Calculated properties

YB2C in P42/mbc was studied in r2SCAN+rVV10, where its ΔEf equals -0.63 eV atom⁻¹.
AgNa2S3Sb in Cm was studied in r2SCAN, where its electron effective mass for density of states calculations equals 0.94 m₀, its electron effective mass in the lightest direction equals 0.48 m₀, its maximum directional electron effective mass equals 0.84 m₀, its energy separation to the next conduction band at the CBM equals 0.61 eV, its hole density-of-states effective mass equals 2.24 m₀ and its minimum eigenvalue of the hole effective-mass tensor equals 0.38 m₀.
Within r2SCAN, MoO6RbTa in C2 is found to have a net magnetic moment μ of 0.00 Bohr magnetons per atom.
Within r2SCAN+rVV10, Cl4FInZr in C2/m is found to have a density ρ of 3.47 g/cm³, a ΔE vs. competing phases of 27 meV per atom and an atomisation energy per atom of 4.29 eV atom⁻¹.